Bi$_2$Sr$_3$BaO (space group No. 107)
functional: r2SCAN+rVV10
rms atomic displacement of barium per Cartesian direction at 298 K: 0.112 angstrom
rms atomic displacement of strontium per Cartesian direction at 298 K: 0.104 angstrom
rms atomic displacement of bismuth per Cartesian direction at 298 K: 0.101 angstrom
rms atomic displacement of oxygen per Cartesian direction at 298 K: 0.107 angstrom